amorphous In-Ga-Zn-O (In:Ga:Zn = 1:3:6), O atom (bonded to 4 Zn; 3.88 Å from the defect) at an O vacancy (charge +2; the missing O was bonded to 1 In, 1 Ga and 2 Zn; nearest metals Ga at 2.2 Å, Zn at 2.2 Å, Zn at 2.3 Å, In at 2.5 Å and Zn at 2.9 Å) by r2SCAN meta-GGA (remark: not checked against measurements; a learned potential made the glass; without the cell's charged background, about 0.2 eV higher per unit of positive charge; with the core hole its sign may differ) => initial-state O 1s binding-energy shift (relative to its element's mean in the defect-free film) 0.21 eV, initial-state O 1s binding-energy shift (relative to the same atom without the defect) -0.32 eV
amorphous In-Ga-Zn oxide (In:Ga:Zn = 3:2:1), O atom (bonded to 1 In, 1 Ga and 2 Zn; 3.22 Å from the defect) at interstitial H (charge -1; as a hydroxyl; nearest metals Ga at 2.5 Å, In at 2.6 Å, Zn at 2.6 Å, Zn at 3.0 Å and In at 3.1 Å) by r2SCAN meta-GGA (remark: not checked against measurements; a learned potential made the glass; it may ionize in a larger cell; metals trap two of the electrons, and in HSE06 such forms are almost never as stable as charge +1; includes a lasting rearrangement of the glass; without the cell's charged background, about 0.2 eV higher per unit of positive charge; with the core hole its sign may differ) => initial-state O 1s binding-energy shift (relative to its element's mean in the defect-free film) 0.16 eV, initial-state O 1s binding-energy shift (relative to the same atom without the defect) -0.06 eV
a-InGaZnO4 (low density, 4.75 g/cc), O atom (bonded to 2 Ga and 1 Zn; 3.04 Å from the defect) at interstitial H (charge -1; as a hydroxyl; nearest metals Zn at 2.6 Å, Zn at 2.7 Å, In at 3.0 Å, Ga at 3.5 Å and In at 3.8 Å) by r2SCAN meta-GGA (remark: not checked against measurements; a learned potential made the glass; the structure isn't a minimum in HSE06; metals trap two of the electrons, and in HSE06 such forms are almost never as stable as charge +1; includes a lasting rearrangement of the glass; without the cell's charged background, about 0.2 eV higher per unit of positive charge; with the core hole its sign may differ) => initial-state O 1s binding-energy shift (relative to its element's mean in the defect-free film) 0.04 eV, initial-state O 1s binding-energy shift (relative to the same atom without the defect) 0.02 eV
amorphous In-Ga-Zn oxide (In:Ga:Zn = 4:2:3), O atom (bonded to 1 In, 1 Ga and 1 Zn; 3.85 Å from the defect) at an O vacancy holding one H (charge -1; as H on metal; the missing O was bonded to 1 In, 1 Ga and 2 Zn; nearest metals Ga at 1.7 Å, Zn at 1.9 Å, Zn at 1.9 Å, In at 2.6 Å and Ga at 3.2 Å) by r2SCAN meta-GGA (remark: not checked against measurements; a learned potential made the glass; metals trap two of the electrons, and in HSE06 such forms are almost never as stable as charge +1; without the cell's charged background, about 0.2 eV higher per unit of positive charge; with the core hole its sign may differ) => initial-state O 1s binding-energy shift (relative to its element's mean in the defect-free film) -0.20 eV, initial-state O 1s binding-energy shift (relative to the same atom without the defect) 0.01 eV
amorphous In-Ga-Zn-O (In:Ga:Zn = 10:1:1), O atom (bonded to 3 In; to 4 In without the defect; 3.69 Å from the defect) at an O vacancy (charge +2; the missing O was bonded to 3 In and 1 Zn; nearest metals In at 2.0 Å, Zn at 2.2 Å, In at 2.2 Å, In at 2.9 Å and Zn at 3.1 Å) by r2SCAN meta-GGA (remark: not checked against measurements; a learned potential made the glass; includes a lasting rearrangement of the glass; without the cell's charged background, about 0.2 eV higher per unit of positive charge; with the core hole its sign may differ) => initial-state O 1s binding-energy shift (relative to its element's mean in the defect-free film) 0.04 eV, initial-state O 1s binding-energy shift (relative to the same atom without the defect) -0.47 eV
amorphous GaZnO_x (Ga/Zn = 2/1), O atom (bonded to 1 Ga and 2 Zn; 3.78 Å from the defect) at interstitial H (charge -1; as a hydroxyl; nearest metals Ga at 2.4 Å, Zn at 2.4 Å, Zn at 2.5 Å, Ga at 3.0 Å and Ga at 3.4 Å) by r2SCAN meta-GGA (remark: not checked against measurements; a learned potential made the glass; metals trap two of the electrons; includes a lasting rearrangement of the glass; without the cell's charged background, about 0.2 eV higher per unit of positive charge; with the core hole its sign may differ) => initial-state O 1s binding-energy shift (relative to its element's mean in the defect-free film) -0.06 eV, initial-state O 1s binding-energy shift (relative to the same atom without the defect) 0.06 eV
amorphous InZnO_x (In/Zn = 1/2), O atom (bonded to 1 In and 3 Zn; 3.27 Å from the defect) at an O vacancy (charge 0; the missing O was bonded to 1 In and 2 Zn; nearest metals Zn at 1.6 Å, Zn at 1.6 Å, In at 1.9 Å, Zn at 3.3 Å and Zn at 3.4 Å) by r2SCAN meta-GGA (remark: not checked against measurements; a learned potential made the glass; with the core hole its sign may differ) => initial-state O 1s binding-energy shift (relative to its element's mean in the defect-free film) 0.07 eV, initial-state O 1s binding-energy shift (relative to the same atom without the defect) 0.06 eV
amorphous In-Ga-Zn-O (In:Ga:Zn = 4:1:1), O atom (bonded to 3 In and 1 Zn; 3.44 Å from the defect) at an O vacancy (charge 0; the missing O was bonded to 4 In; nearest metals In at 1.6 Å, In at 1.9 Å, In at 2.0 Å, In at 2.7 Å and In at 3.6 Å) by r2SCAN meta-GGA (remark: not checked against measurements; a learned potential made the glass; with the core hole its sign may differ) => initial-state O 1s binding-energy shift (relative to its element's mean in the defect-free film) 0.57 eV, initial-state O 1s binding-energy shift (relative to the same atom without the defect) 0.10 eV
amorphous In-Ga-Zn-O (In:Ga:Zn = 2:1:2), O atom (neighbours Ga at 1.93 Å (which has 4 O), Ga at 1.93 Å (4 O), Zn at 2.00 Å (4 O), Zn at 2.05 Å (2 O); 2.86 Å from the defect) at an O vacancy with one H 2.2 Å away (charge -1; as H on metal; the missing O was bonded to 2 In and 1 Zn; the metals nearest to the vacant site are Zn at 1.7 Å, In at 2.0 Å, In at 2.4 Å, Zn at 2.9 Å and Ga at 3.5 Å) by r2SCAN meta-GGA (remark: not checked against measurements; a learned potential made the glass; metals trap two of the electrons, and in HSE06 such forms are almost never as stable as charge +1; without the cell's charged background, about 0.2 eV higher per unit of positive charge; with the core hole its sign may differ) => initial-state O 1s binding-energy shift (relative to its element's mean in the defect-free film) 0.99 eV, initial-state O 1s binding-energy shift (relative to the same atom without the defect) 0.52 eV
amorphous InZnO_x (In/Zn = 5/1), O atom (bonded to 4 In; 3.46 Å from the defect) at an O vacancy holding two H (charge +2; as one H on metal and a hydroxyl; the missing O was bonded to 2 In and 1 Zn; nearest metals Zn at 1.8 Å, In at 2.2 Å, In at 2.5 Å, In at 3.4 Å and In at 3.4 Å) by r2SCAN meta-GGA (remark: not checked against measurements; a learned potential made the glass; without the cell's charged background, about 0.2 eV higher per unit of positive charge; with the core hole its sign may differ) => initial-state O 1s binding-energy shift (relative to its element's mean in the defect-free film) -0.16 eV, initial-state O 1s binding-energy shift (relative to the same atom without the defect) -0.05 eV
amorphous In-Ga-Zn oxide (In:Ga:Zn = 2:3:1), O atom (bonded to 2 Ga and 2 Zn; 3.75 Å from the defect) at interstitial H (charge +1; as a hydroxyl; nearest metals Zn at 2.3 Å, Ga at 2.6 Å, In at 2.6 Å, In at 2.7 Å and Ga at 2.9 Å) by r2SCAN meta-GGA (remark: not checked against measurements; a learned potential made the glass; without the cell's charged background, about 0.2 eV higher per unit of positive charge; with the core hole its sign may differ) => initial-state O 1s binding-energy shift (relative to its element's mean in the defect-free film) 0.56 eV, initial-state O 1s binding-energy shift (relative to the same atom without the defect) 0.30 eV
amorphous In2O3, O atom (bonded to 3 In; 2.77 Å from the defect) at interstitial H (charge -1; as a hydroxyl; nearest metals In at 2.5 Å, In at 2.7 Å, In at 2.9 Å, In at 2.9 Å and In at 3.1 Å) by r2SCAN meta-GGA (remark: not checked against measurements; a learned potential made the glass; the structure isn't a minimum in HSE06; it may ionize in a larger cell; metals trap two of the electrons, and in HSE06 such forms are almost never as stable as charge +1; without the cell's charged background, about 0.2 eV higher per unit of positive charge; with the core hole its sign may differ) => initial-state O 1s binding-energy shift (relative to its element's mean in the defect-free film) 0.00 eV, initial-state O 1s binding-energy shift (relative to the same atom without the defect) 0.01 eV
amorphous In-Ga-Zn oxide (In:Ga:Zn = 2:1:1), O atom (bonded to 3 In and 1 Ga; 3.62 Å from the defect) at an O vacancy with one H 2.1 Å away (charge -1; as H on metal; the missing O was bonded to 2 In and 1 Ga; the metals nearest to the vacant site are Ga at 1.5 Å, In at 1.7 Å, In at 2.3 Å, Ga at 3.8 Å and In at 3.9 Å) by r2SCAN meta-GGA (remark: not checked against measurements; a learned potential made the glass; metals trap two of the electrons, and in HSE06 such forms are almost never as stable as charge +1; without the cell's charged background, about 0.2 eV higher per unit of positive charge; with the core hole its sign may differ) => initial-state O 1s binding-energy shift (relative to its element's mean in the defect-free film) -0.41 eV, initial-state O 1s binding-energy shift (relative to the same atom without the defect) -0.05 eV
amorphous InZnO_x (In/Zn = 2/1), O atom (bonded to 4 In; 2.73 Å from the defect) at an O vacancy holding one H (charge +1; as H on metal; the missing O was bonded to 3 In and 1 Zn; nearest metals In at 2.1 Å, In at 2.2 Å, In at 2.5 Å, Zn at 2.7 Å and In at 3.6 Å) by r2SCAN meta-GGA (remark: not checked against measurements; a learned potential made the glass; includes a lasting rearrangement of the glass; without the cell's charged background, about 0.2 eV higher per unit of positive charge; with the core hole its sign may differ) => initial-state O 1s binding-energy shift (relative to its element's mean in the defect-free film) 0.73 eV, initial-state O 1s binding-energy shift (relative to the same atom without the defect) 0.08 eV
amorphous GaZnO_x (Ga/Zn = 1/1), O atom (bonded to 1 Ga and 2 Zn; 3.72 Å from the defect) at interstitial H (charge +1; as a hydroxyl; nearest metals Zn at 2.3 Å, Ga at 2.3 Å, Zn at 2.4 Å, Ga at 2.6 Å and Ga at 2.6 Å) by r2SCAN meta-GGA (remark: not checked against measurements; a learned potential made the glass; without the cell's charged background, about 0.2 eV higher per unit of positive charge; with the core hole its sign may differ) => initial-state O 1s binding-energy shift (relative to its element's mean in the defect-free film) -0.22 eV, initial-state O 1s binding-energy shift (relative to the same atom without the defect) 0.25 eV
amorphous In-Ga-Zn-O (In:Ga:Zn = 1:1:2), O atom (bonded to 2 In and 1 Ga; 3.90 Å from the defect) at an O vacancy holding one H (charge +1; as H on metal; the missing O was bonded to 1 Ga and 2 Zn; nearest metals Ga at 1.9 Å, Zn at 1.9 Å, Zn at 2.5 Å, Ga at 3.3 Å and Zn at 3.4 Å) by r2SCAN meta-GGA (remark: not checked against measurements; a learned potential made the glass; without the cell's charged background, about 0.2 eV higher per unit of positive charge; with the core hole its sign may differ) => initial-state O 1s binding-energy shift (relative to its element's mean in the defect-free film) -0.07 eV, initial-state O 1s binding-energy shift (relative to the same atom without the defect) 0.04 eV
amorphous GaZnO_x (Ga/Zn = 5/1), O atom (bonded to 2 Ga and 1 Zn; 1.72 Å from the defect) at an O vacancy holding two H (charge +2; as one H on metal and a hydroxyl; the missing O was bonded to 3 Ga; nearest metals Ga at 1.9 Å, Ga at 2.0 Å, Ga at 2.1 Å, Zn at 3.0 Å and Ga at 3.1 Å) by r2SCAN meta-GGA (remark: not checked against measurements; a learned potential made the glass; without the cell's charged background, about 0.2 eV higher per unit of positive charge; with the core hole its sign may differ) => initial-state O 1s binding-energy shift (relative to its element's mean in the defect-free film) 0.53 eV, initial-state O 1s binding-energy shift (relative to the same atom without the defect) 0.22 eV
amorphous In-Ga-Zn-O (In:Ga:Zn = 1:2:1), O atom (neighbours Zn at 1.88 Å (which has 4 O), Zn at 1.96 Å (3 O), Ga at 1.98 Å (6 O), Zn at 2.09 Å (4 O); 2.62 Å from the defect) at interstitial H (charge -1; as H on metal; nearest metals Zn at 1.6 Å, Zn at 1.8 Å, Zn at 2.9 Å, In at 3.3 Å and Ga at 3.5 Å) by r2SCAN meta-GGA (remark: not checked against measurements; a learned potential made the glass; usually not the lowest form at this charge; includes a lasting rearrangement of the glass; without the cell's charged background, about 0.2 eV higher per unit of positive charge; with the core hole its sign may differ) => initial-state O 1s binding-energy shift (relative to its element's mean in the defect-free film) -0.15 eV, initial-state O 1s binding-energy shift (relative to the same atom without the defect) 0.48 eV
amorphous In-Zn oxide (In:Zn = 1:5), O atom (bonded to 3 Zn; to 4 Zn without the defect; 3.20 Å from the defect) at an O vacancy holding one H (charge +1; as H on metal; the missing O was bonded to 4 Zn; nearest metals Zn at 1.9 Å, Zn at 2.0 Å, Zn at 2.1 Å, Zn at 2.1 Å and Zn at 3.5 Å) by r2SCAN meta-GGA (remark: not checked against measurements; a learned potential made the glass; without the cell's charged background, about 0.2 eV higher per unit of positive charge; with the core hole its sign may differ) => initial-state O 1s binding-energy shift (relative to its element's mean in the defect-free film) -0.14 eV, initial-state O 1s binding-energy shift (relative to the same atom without the defect) -0.34 eV
amorphous In-Ga-Zn-O (In:Ga:Zn = 5:1:6), O atom (bonded to 2 Ga and 1 Zn; 2.02 Å from the defect) at interstitial H (charge +1; as a hydroxyl; nearest metals In at 2.6 Å, Zn at 2.7 Å, In at 2.8 Å, In at 2.8 Å and Ga at 2.9 Å) by r2SCAN meta-GGA (remark: not checked against measurements; a learned potential made the glass; without the cell's charged background, about 0.2 eV higher per unit of positive charge; with the core hole its sign may differ) => initial-state O 1s binding-energy shift (relative to its element's mean in the defect-free film) 0.68 eV, initial-state O 1s binding-energy shift (relative to the same atom without the defect) 0.28 eV
amorphous In-Ga-Zn-O (In:Ga:Zn = 3:1:1), O atom (bonded to 3 In; 2.82 Å from the defect) at an O vacancy with one H 2.8 Å away (charge -1; as H on metal; the missing O was bonded to 3 In; the metals nearest to the vacant site are In at 1.6 Å, In at 1.8 Å, In at 2.3 Å, In at 3.2 Å and Ga at 3.6 Å) by r2SCAN meta-GGA (remark: not checked against measurements; a learned potential made the glass; it may ionize in a larger cell; metals trap two of the electrons, and in HSE06 such forms are almost never as stable as charge +1; without the cell's charged background, about 0.2 eV higher per unit of positive charge; with the core hole its sign may differ) => initial-state O 1s binding-energy shift (relative to its element's mean in the defect-free film) -0.42 eV, initial-state O 1s binding-energy shift (relative to the same atom without the defect) 0.25 eV
amorphous In-Ga-Zn oxide (In:Ga:Zn = 1:3:2), O atom (bonded to 1 In and 2 Zn; 2.85 Å from the defect) at an O vacancy (charge 0; the missing O was bonded to 2 In, 1 Ga and 1 Zn; nearest metals In at 1.8 Å, Zn at 1.9 Å, In at 2.3 Å, Zn at 3.2 Å and Ga at 3.2 Å) by r2SCAN meta-GGA (remark: not checked against measurements; a learned potential made the glass; includes a lasting rearrangement of the glass; with the core hole its sign may differ) => initial-state O 1s binding-energy shift (relative to its element's mean in the defect-free film) -0.38 eV, initial-state O 1s binding-energy shift (relative to the same atom without the defect) -0.14 eV
amorphous InGaO_x (In/Ga = 3/1), O atom (bonded to 4 In; 3.28 Å from the defect) at an O vacancy holding one H (charge +1; as H on metal; the missing O was bonded to 4 In; nearest metals In at 2.2 Å, In at 2.3 Å, In at 2.3 Å, In at 2.4 Å and In at 3.6 Å) by r2SCAN meta-GGA (remark: not checked against measurements; a learned potential made the glass; without the cell's charged background, about 0.2 eV higher per unit of positive charge; with the core hole its sign may differ) => initial-state O 1s binding-energy shift (relative to its element's mean in the defect-free film) -0.09 eV, initial-state O 1s binding-energy shift (relative to the same atom without the defect) 0.17 eV
amorphous InGaO_x (In/Ga = 1/2), O atom (bonded to 1 In and 1 Ga; to 1 In and 2 Ga without the defect; 3.61 Å from the defect) at an O vacancy (charge +2; the missing O was bonded to 1 In and 2 Ga; nearest metals Ga at 2.1 Å, Ga at 2.2 Å, In at 2.9 Å, In at 3.3 Å and Ga at 3.4 Å) by r2SCAN meta-GGA (remark: not checked against measurements; a learned potential made the glass; without the cell's charged background, about 0.2 eV higher per unit of positive charge; with the core hole its sign may differ) => initial-state O 1s binding-energy shift (relative to its element's mean in the defect-free film) 0.27 eV, initial-state O 1s binding-energy shift (relative to the same atom without the defect) 0.07 eV